## Sn solute at the bcc Mo Σ3 (110) twist boundary, on Mo sites, solute coverage 1.19 atoms/nm²
PBEsol + Landauer transport results
remark: the same calculation in r2SCAN missed its lab check on pure metals' clean boundaries; may not be converged
solute-induced increase in specific grain boundary resistance: 0.146 fΩ m²
Sharvin-corrected specific resistance: 0.887 fΩ m²
mean probability of electron backscattering at the interface: 51.5 %
Landauer conductance per unit area: 0.5805 ×10¹⁵ S/m²

## O-decorated (10-12)[1-210] symmetric tilt grain boundary in hcp Ru, interstitial impurity, 2.92 impurity atoms per nm²
r²SCAN + Landauer transport results
remark: this method missed its lab check on pure metals' clean boundaries; may not be converged
solute-induced increase in specific grain boundary resistance: 0.034 fΩ m²
Sharvin-corrected specific resistance: 0.578 fΩ m²
mean probability of electron backscattering at the interface: 50.1 %
Landauer conductance per unit area: 0.8677 ×10¹⁵ S/m²